Formula; Symmetry; Method; Phonon free energy Fph(50 K) [meV atom⁻¹]; Phonon free energy Fph(100 K) [meV atom⁻¹]; Phonon free energy Fph(200 K) [meV atom⁻¹]; Phonon free energy Fph(298 K) [meV atom⁻¹]; Phonon free energy Fph(600 K) [meV atom⁻¹]; Phonon free energy Fph(1000 K) [meV atom⁻¹]
orthorhombic LiBr·H2O; No. 63; r2SCAN; 150; 147; 135; 116; 27; -137
K4Re2OCl10; I4/mmm; r2SCAN+rVV10; 32; 27; 5; -27; -169; -416
tetragonal O6RuSbZn; No. 102; r2SCAN; 70; 69; 61; 47; -34; -195
tetragonal GeTe4Zn2; No. 121; r2SCAN+rVV10; 22; 16; -11; -49; -209; -482